{"formula": "Sr2AgGa", "sg": "Amm2, No. 38", "xc": "PBEsol", "remark": "without LO-TO splitting", "top zone-centre optical mode [cm^-1]": 151}
{"formula": "Zr2Nb2VN5", "sg": "P3m1", "xc": "HISS", "theoretical bandgap energy [eV]": 0.00}
{"formula": "In3GaTe2SeS", "sg": "Cm", "xc": "optB86b-vdW", "remark": "doubtful: it includes the strain energy of another functional's geometry", "ΔHf [eV atom⁻¹]": -0.39}
{"formula": "Rb2VMnF6", "sg": "Fm-3m, No. 225", "xc": "HSE06", "theoretical bandgap energy [eV]": 3.55}